Computed values

Co2LiSi (Fm-3m) by HSE → elastic modulus C44 154.5 GPa, ν_VRH 0.202, longitudinal acoustic velocity (polycrystalline average) 7.784 km/s, shear sound speed (polycrystalline) 4.759 km/s, elastic Debye temperature θ_D 732.6 K